Calculated properties

Calculations on the band of the C-C stretch of CH3 bonded to C (mixed with the C-C stretch of CH2 bonded to C and Si; one mode per cell) at the reacting site after the step O-H* + O-Si(nPr)Cl2* → (O)2Si(nPr)Cl* + HCl (earlier: Si(nPr)Cl3 binds at O-H and loses Cl as HCl) on a-SiO2 with 4.1 surface OH sites per nm² (1.5 nm² cell) with PBEsol (remark: one small patch, and a learned potential made the glass; the product may have lower forms) yield a mean length of the bonds involved in the stretch of 1.522 Å. Calculations on the band of the antisymmetric Mo-F stretch of F bonded to Mo (one mode per cell) at the reacting site before the step O-MoF5* + H2O → O-MoF4(OH)* + HF (earlier: MoF6 binds at O-H and loses F as HF) on HfO2(-111) (monoclinic, hydroxylated, terminal OH 2.3/nm², bridging OH 2.3/nm²) (1.3 nm² cell) with r²SCAN+rVV10 (remark: other bonds also changed, which the equation doesn't show) yield a mean length of the bonds involved in the stretch of 1.846 Å and a Cartesian interatomic force constant along the bond of 23.7 eV/Å². With PBEsol, we obtain for the band of the antisymmetric Hf-N stretch of N bonded to two C and Hf (mixed with the rock of CH3 bonded to C; skeletal bend at N bonded to two C and Hf; one mode per cell) at the reacting site after the step Si-H* + Hf(NEt2)4 → Si-Hf(NEt2)3* + HNEt2 on H-terminated Si(100)-(2×1) (one H per dimer atom) (1.2 nm² cell) (remark: the product may have lower forms) a mean length of the bonds involved in the stretch of 2.012 Å. Calculations on the band of the symmetric C-H stretch of CH2 bonded to C and Ir (mixed with the antisymmetric C-H stretch of CH3 bonded to C; one mode per cell) at the reacting site before the step Et* + H* → C2H6 (earlier: C2H6 dissociates at a bond to H) on pristine Ir(111) slab (1.0 nm² cell) with rev-vdW-DF2 yield a mean length of the bonds involved in the stretch of 1.102 Å. Calculations on the band of the Ga-O stretch of OH bonded to Ga (the higher in wavenumber of 2 such; one mode per cell) at the reacting site after the step O-ZrCl3* + H2O → O-ZrCl2(OH)* + HCl (earlier: ZrCl4 binds at O-H and loses Cl as HCl) on a-InGaZnO4 with 6.9 surface OH sites per nm² (1.2 nm² cell) with r²SCAN+rVV10 (remark: one small patch, and a learned potential made the glass; other bonds also changed, which the equation doesn't show; the product may have lower forms) yield a mean length of the bonds involved in the stretch of 1.793 Å and a Cartesian interatomic force constant along the bond of 19.4 eV/Å². With r²SCAN+rVV10, we obtain for the band of the Si-N stretch of NH bonded to Hf and Si (mixed with the Si-N stretch of NH2 bonded to Si; one mode per cell) at the reacting site after the step N-H* + HfCl4 → N-HfCl3* + HCl on (10-10) face of beta-Si3N4 carrying 4.5 NH2 sites and 4.5 NH sites per nm² (1.3 nm² cell) (remark: the product may have lower forms) a mean length of the bonds involved in the stretch of 1.708 Å, a Cartesian interatomic force constant along the bond of 19.7 eV/Å² and a band composition (share of the assigned motion) of 47 %. With PBEsol, we obtain for the band of the symmetric C-H stretch of CH3 bonded to C (one mode per cell) at the reacting site after the step AlMe2(OiPr) → AlMe(OiPr)* + Me* on pristine Ru(0001) slab (1.0 nm² cell) (remark: the product may have lower forms) a mean length of the bonds involved in the stretch of 1.103 Å.